## 4H-Ag, +1.5% [1-100] uniaxial strain, lateral dimensions fixed
MACE-MPA-0 (machine-learned potential) results
strain energy Es: 1.430 meV/atom
uniaxial stress (tension positive): 1.645 GPa

## PtSi4 in No. 125, uniaxially strained by -3% along [100]
DFT-PBE results
strain energy Es: 5.426 meV/atom
uniaxial stress (tension positive): -3.246 GPa

## MoSeS in P-6m2, +1.5% biaxial strain in the (0001) plane
PET-MAD-S 1.6+D3(BJ) (machine-learned potential) results
strain energy Es: 5.711 meV/atom
average in-plane stress (tensile positive): 3.065 GPa

## WSSe in No. 187, biaxial ε∥ = -2%, (0001) plane
GFN1-xTB (tight binding) results
strain energy Es: 9.883 meV/atom
average in-plane stress (tensile positive): -4.700 GPa

## Sb6SeTe8 in Cm, +1.2% shear strain between [010] and [001]
PET-OMat-S+D3(BJ) (machine-learned potential) results
strain energy Es: 0.464 meV/atom
shear stress τ: 0.398 GPa

## RuFeTe2Se2 in No. 10, biaxial ε∥ = +1.5%, (100) plane
revPBE results
remark: doubtful
strain energy Es: 5.600 meV/atom
average in-plane stress (tensile positive): 2.955 GPa

## Mg2Ge2N3Cl3 in No. 146, biaxial ε∥ = +1.2%, (10-10) plane
DFT-PBEsol results
strain energy Es: 1.907 meV/atom
average in-plane stress (tensile positive): 1.879 GPa

## HfCoNiSi2 in No. 119, uniaxially strained by +0.5% along [110]
PET-OMat-S (machine-learned potential) results
strain energy Es: 0.256 meV/atom
uniaxial stress (tension positive): 1.141 GPa

## In2S2Se in No. 9, -4.5% (001) biaxial strain, out-of-plane dimension fixed
DFT-PBEsol results
strain energy Es: 62.89 meV/atom
average in-plane stress (tensile positive): -10.43 GPa

## InGaAlSb3 in No. 156, +2.25% [1-100] uniaxial strain, lateral dimensions fixed
PW91 results
strain energy Es: 3.934 meV/atom
uniaxial stress (tension positive): 1.697 GPa

## Bi2Te2Se in No. 166, biaxial ε∥ = -3%, (0001) plane
PBE+D3(BJ) results
strain energy Es: 13.33 meV/atom
average in-plane stress (tensile positive): -2.307 GPa

## AuBe5-type ZrNi5 in F-43m, +2.4% biaxial strain in the (111) plane, other dimensions held
EAM (force field) results
strain energy Es: 14.91 meV/atom
average in-plane stress (tensile positive): 7.773 GPa